First-principles data

- VNi$_2$ (space group Cmcm): LDA (remark: doubtful: it includes the strain energy of another functional's geometry) ΔH$_f$ -0.25 eV/atom